1. calcium magnesium germanide CaMgGe (F-43m, no. 216): PET-OMat-S (machine-learned potential) formation energy -0.49 eV/atom
2. titanium tantalum indium carbide TiTaInC (P63mc, no. 186): LAK formation energy -0.62 eV/atom
3. AgAu4Sn (F-43m): optB86b-vdW formation energy 0.03 eV/atom
4. titanium vanadium carbide TiV2C2 (Immm, no. 71): HSE06 formation energy -0.81 eV/atom
5. magnesium vanadium oxide Mg2VO4 (C2/m, no. 12): HSE06 formation energy -2.65 eV/atom
6. Ba-Pt-Au compound Ba2PtAu (Amm2, no. 38): r2SCAN+SOC formation energy -0.79 eV/atom
7. CsRb3HFBr2 (Pm, no. 6): PBEsol formation energy -1.61 eV/atom
8. MgOF (C2/m): HSE06 formation energy -2.60 eV/atom
9. TaNbRh4Al6 (I4/mmm): HSE06 formation energy -1.01 eV/atom
10. Cd2Pb2SSe2Te (Amm2, no. 38): PET-OMat-S (machine-learned potential) formation energy -0.42 eV/atom
11. cesium silver bromide Cs3AgBr2 (I4/mmm, no. 139): MS0 formation energy -1.28 eV/atom
12. SrHgCu2As2 (P-3m1): r2SCAN+SOC formation energy -0.38 eV/atom
13. rubidium silver fluoride RbAgF2 (R-3m, no. 166): LDA formation energy -1.85 eV/atom
14. MgTaRh2 (P4/mmm): HSE06 (remark: doubtful: it includes the strain energy of another functional's geometry) formation energy -0.72 eV/atom
15. AuNiTe2 (R-3m): r2SCAN formation energy -0.05 eV/atom
16. Fe6SiGe2 (P-62m, no. 189): optB88-vdW formation energy -0.14 eV/atom
17. lanthanum indium silicide La2InSi (Amm2, no. 38): TPSS (remark: doubtful: it includes the strain energy of another functional's geometry) formation energy -0.58 eV/atom
18. SrCaMgAsSb (Cmc21, no. 36): LAK formation energy -1.06 eV/atom
19. Cd3SeTe2 (I-4m2, no. 119): PBEsol formation energy -0.43 eV/atom
20. Sr-Ni-Au-Zn compound SrNiAuZn (R3m, no. 160): r2SCAN formation energy -0.38 eV/atom
21. TaIrGe (F-43m): PBEsol formation energy -0.59 eV/atom
22. Al4N3As (Pmm2): LDA formation energy -1.21 eV/atom
23. scandium vanadium nitride ScV3N4 (Cmmm, no. 65): PET-OMat-S (machine-learned potential) formation energy -1.24 eV/atom
24. La-Ir-Pt compound LaIrPt (Imma, no. 74): optB88-vdW formation energy -0.87 eV/atom